Calculated properties

At the HSE06 level, tetragonal H1 Na2 Sb1 Sr1 (P4/mbm, No. 127) shows a theoretical band gap of 0.84 eV.